We ran MACE-MPA-0 (machine-learned potential) on LiNGeO (R-3, #148) and found that its E_form is -0.50 eV atom⁻¹.
When Sc3O4At (P4/mmm, #123) is calculated with r2SCAN meta-GGA, the E_form is -3.27 eV atom⁻¹.
We ran SOGGA11 on HMnOI (Cmc21, #36) (remark: doubtful: it includes the strain energy of another functional's geometry) and found that its E_form is -0.61 eV atom⁻¹.
We ran revTPSS on Al2Sn2O7 (C2/c) (remark: doubtful: it includes the strain energy of another functional's geometry) and found that its E_form is -2.22 eV atom⁻¹.
We ran PET-OMat-S (machine-learned potential) on Mo5Cr3 (P4/mmm, #123) and found that its E_form is 0.07 eV atom⁻¹.
When In4BiTe3 (I4/mmm, #139) is calculated with PET-MAD-S 1.6 (machine-learned potential), the E_form is -0.33 eV atom⁻¹.
We ran rev-vdW-DF2 on TaWS3Se (R3m) and found that its E_form is -0.95 eV atom⁻¹.
When Rb2NbBr2I4 (C2/m, #12) is calculated with r2SCAN meta-GGA, the E_form is -1.37 eV atom⁻¹.
When V4N (Pm-3m, #221) is calculated with DFT-LDA, the E_form is -0.61 eV atom⁻¹.
We ran mBEEF on RbCaVI2Cl4 (C2, #5) (ferromagnetic) (remark: doubtful: it includes the strain energy of another functional's geometry) and found that its E_form is -1.90 eV atom⁻¹.
When Fe2Co7Pd3 (Cm) is calculated with SevenNet-0 (machine-learned potential) (remark: doubtful: it relaxed to a cell whose proportions differ from the given one's by over 8%), the E_form is 0.03 eV atom⁻¹.
When V5Re6Si (Cmmm) is calculated with MACE-MPA-0 (machine-learned potential), the E_form is -0.33 eV atom⁻¹.
We ran DFT-LDA on Ir4Ag3 (I4/mmm, #139) (remark: doubtful: it includes the strain energy of another functional's geometry) and found that its E_form is 0.22 eV atom⁻¹.
When Cu3AgZn2Si2S8 (C2, #5) is calculated with r2SCAN meta-GGA, the E_form is -0.65 eV atom⁻¹.
When Y3As2 (R-3m, #166) is calculated with r2SCAN meta-GGA, the E_form is -1.38 eV atom⁻¹.
When NaGeBiTe3 (P3m1, #156) is calculated with r2SCAN meta-GGA, the E_form is -0.42 eV atom⁻¹.